amorphous InGaZnO4 with a low mass density of 5.53 g cm⁻³, H that isn't a hydroxyl's at an O vacancy holding one H (charge 0; with one electron trapped on metals) / r2SCAN (remark: not checked against measurements; a learned potential made the glass; such forms are almost never the stable ones; some sites may ionize in a larger cell) / site-averaged isotropic hyperfine constant of ¹H (16 sites) 54 MHz / minimum isotropic ¹H hyperfine coupling constant over 16 sites 5 MHz / maximum isotropic hfc constant for ¹H (16 sites) 205 MHz / site-to-site variation in the isotropic ¹H hyperfine coupling (1σ, 16 sites) 50 MHz / isotropic ¹H hyperfine coupling (mean over the 3 sites where it's bonded to 1 Ga) 17 MHz / isotropic ¹H hyperfine coupling (mean over the 5 sites where it's bonded to 1 In and 1 Ga) 36 MHz